Al2Cd3Ag12Mg3 (R3) by r2SCAN → integrated solar absorptance A_sol of an optically flat surface 23 %, −ε1/ε2 at 633 nm 1.02, reflectivity at 633 nm 77 %, visible light transmittance of a film 10 nm thick 20 %, reflectance difference between polarizations at 633 nm 8 points, ratio of the two largest principal plasma energies (smaller/larger) 1
ZnPbS2 (Pnma) by HSE06 → calculated min. direct gap 2.62 eV, calculated E_gap with SO coupling 2.37 eV